| Crystal | Symmetry | Case | Functional | Remark | Gallium-69 contact hyperfine constant [MHz] | Dipolar hyperfine coupling T(⁶⁹Ga) (A∥ = A<sub>iso</sub> + 2T) [MHz] |
|---|---|---|---|---|---|---|
| wurtzite GaN | #186 | B atom occupying a Ga lattice site next to a Mn atom occupying a Ga lattice site (BGa–MnGa), charge -1, spin 5/2, about C1 symmetry, nucleus: Ga with 4 N at 1.90 to 1.97 Å, 3.2 Å from the atom with the most spin | DD-PBE0 on HSE06 geometries | the isotropic part lacks core polarization | 8.61 | 0.55 |